Calculated properties

Compound	System	Theory	Remark	Stable defect charge at E$_F$ − E$_V$ = 0, with E$_V$ that of Ge [e]	Thermodynamically stable charge state for E$_F$ at the Ge CBM [e]
near-interface Ge vacancy in pseudomorphic Ge on Si(001)	3.6 Å into the Ge from interface 1, at a site bonded to 4 Ge	HISS	one site in one model; shallow levels aren't counted	0.00	-2
interstitial H near the interface of Al2O3 on Ge(001)	7.0 Å into the Ge from interface 2, the lower (001) face of Ge against Al2O3, bonded to 2 Ge at charge +1, bonded to 1 Ge at charge -1	r2SCAN	one site in one model; shallow levels aren't counted	1	-1
a Ge vacancy near the interface of SiO2 on Ge(001)	4.9 Å into the Ge from interface 1, at a site bonded to 4 Ge	HSE06	one site in one model; shallow levels aren't counted	0.00	-2